First-principles data

formula; symmetry; system; functional; remark; result
GdPdSb(10-10) surface; P6_3mc; thickness t = 7.9 Å; DFT-r2SCAN; -; largest single-site spin moment (m_max) 7.104 μB
GeInS3; P-31m; -; r2SCAN+D3(BJ)-ATM; -; orientationally averaged effective hole mass (harmonic average) 1.297 m0
Hf2NbSn4Ta3Zr2; C2; -; PET-OMat-S (machine-learned potential); -; Debye temperature from elastic constants 234.3 K
KPb2Rb3Zn2; Pm; -; DFT-HSE06; -; calculated E_gap 0.39 eV
Ag2GeMgS4(100) surface; I-4; thickness t = 8.5 Å; DFT-r2SCAN; -; E_surf 0.65 J/m2
MnO6Pt3; Cmmm; neutral Pt-site vacancy (V_Pt) (6-fold site), periodic cell with 30 atoms; DFT-r2SCAN; not the ground state; calculated energy separation between the highest filled and lowest empty states 0.000 eV
AuNaPbTe2; P-1; Sc substitutional on Pb (Sc_Pb), 1/6 substitution; DFT-r2SCAN; -; substitution energy E_sub -1.21 eV
Bi2SbTe(10-10) surface; R-3m; thickness t = 5.3 Å; DFT-PBEsol; -; E_surf 0.30 J/m2